crystal & symmetry & system & method & remark & result \\
\hline
rhombohedral In1 Se3 Y1 & R3m, no. 160 & sheet, 2-layer-thick film & rVV10 & - & cleaving energy 0.55 J/m² \\
tetragonal Ba1 C2 Mn2 (100) & I4/mmm, no. 139 & 8.9 Å thick layer & DFT-LDA & - & total magnetic moment per atom 0.36 μ_B/atom \\
tetragonal B1 Cr1 Zr1 (001) & P4/nmm, no. 129 & 6.7 Å thick layer & GGA-PBEsol & - & WF 3.67 eV \\
rhombohedral Pt3 Rh1 (11$\bar{2}$0) & R$\bar{3}$m, no. 166 & 8.2 Å thick layer & HSE06 hybrid DFT & doubtful: it includes the strain energy of another functional's geometry & surface energy per unit area 2.16 J/m² \\
hexagonal Na3 P2 Sb1 Sr3 & P$\bar{6}$2m, no. 189 & - & MACE-MPA-0+D3(BJ) (machine-learned potential) & - & Voigt–Reuss–Hill shear modulus 26.00 GPa; Hill-averaged Young's modulus 64.17 GPa; elastic constant C$_{11}$ 73.99 GPa; elastic constant C$_{12}$ 20.58 GPa; elastic constant C$_{13}$ 24.42 GPa; elastic constant C$_{33}$ 75.06 GPa \\
orthorhombic Al1 Ga5 P5 Sb1 & Pmm2, no. 25 & neutral P vacancy (site 4 of 5), relative to the pure elements, supercell of 24 atoms & HSE06 hybrid DFT & doubtful: it includes the strain energy of another functional's geometry & formation energy E$_f$ 3.08 eV \\
orthorhombic As1 Li1 O4 Rb2 & Cmc2$_1$, no. 36 & F incorporated on the O sublattice (site 3 of 3), 1/24 substitution & DFT-LDA & - & calculated energy separation between the highest filled and lowest empty states 0.508 eV \\
CaPdIn5 & P4/mmm & Sn substituting for In (11-fold site), 1 in 20 & r2SCAN+SOC & - & density of electronic states g(E) within roughly 0.4 eV on either side of the Fermi level 0.360 states/eV per atom \\